DFT results

* elemental silicon (Si), carbon–zinc defect pair (CSi–ZnSi), charge 0, C3v symmetry, local vibrational mode: the highest of 2, 2-fold degenerate: r²SCAN (remark: another spin is lower in r2SCAN) mode kinetic energy fraction on the defect C 0.80, greater of the fractional contributions to the mode kinetic energy from the 2 Si neighbours 1.95 Å away from the C of the defect 0.07, lesser of the fractional contributions to the mode kinetic energy from the 2 Si neighbours 1.95 Å away from the C of the defect 0.06, squared amplitude of the normalized mass-weighted eigenvector on a Si atom 1.96 Å from the defect C 0.06
* 2H-AlN, substitutional Bi impurity at the Al site: DD-RSH-CAM most positive stable charge state 2 e